Q: What does TASK give for SrSiO3 [#221]?
A: The computed offset of the lowest direct gap above the band gap from the TASK meta-GGA is 0.74 eV.